Crystal & Symmetry & Case & Method & Remark & r$_{min}$(Ce–N), charge state q = +2 [Å] & Ce dopant offset from the lattice site at q = +2 [Å] & r$_{min}$(Ce–N), charge state q = +1 [Å] & Ce dopant offset from the lattice site at q = +1 [Å] & r$_{min}$(Ce–N), charge state q = 0 [Å] & Ce dopant offset from the lattice site at q = 0 [Å] \\
\hline
ScAl7N8 & Cm & Ce on Al's site, an ordered alloy, on the 2a site with 4 N neighbours at a mean 1.91 Å & DD-RSH-CAM & this charge state isn't settled & 2.08 & 0.15 & 2.12 & 0.04 & 2.23 & 0.03 \\